Computed values

* Mg₁₄InBi (P6̄m2), Li_Mg defect (next to 1 Bi, 1 In and 10 Mg), sublattice concentration 1/42: GAM substitution energy -0.15 eV